First-principles data

MACE-MPA-0 (machine-learned potential) predicts that Ti₂PbSrO₆ (No. 44) (+1.5% uniaxial strain along [001]) has a maximum zone-centre vibrational frequency of the computational cell of 787.7 cm⁻¹, a ΔE vs. the undeformed cell of 1.227 meV per atom and a σ (uniaxial, tension positive) of 1.952 GPa.

PBEsol predicts that Ir2Se3 (Pbcn) has a cell parameter a of 8.883 Å, a cell length b of 6.319 Å, a cell length c of 6.446 Å, a crystallographic density Dx of 11.41 g/cm³, a mean nearest-neighbour distance of 2.447 Å and a distance from iridium to the closest atom in its first coordination shell of 2.436 Å.